First-principles data

Formula  Case  Theory  Remark  Electric quadrupole coupling constant C_Q of the O-17 nucleus [MHz]
amorphous InGaZnO4 (cooled at 3 K/ps)  O atom (bonded to 2 In and 1 Ga at 1.83 to 2.18 Å), defect-free, quenched sample 3  r2SCAN with semicore states  such values missed their lab check; a learned potential made the glass  4.58